compound & case & method & d$_{min}$(N–Mo), adsorbate N to surface Mo [angstrom] & N–H bond distance in the adsorbate [angstrom] & intra-adsorbate N–N bond length [angstrom] \\
\hline
NH2NH adsorbed on Mo(110) precovered with 12.5 NH per nm² & 1.12 nm² cell & rev-vdW-DF2 & 2.15 & 1.03 & 1.46 \\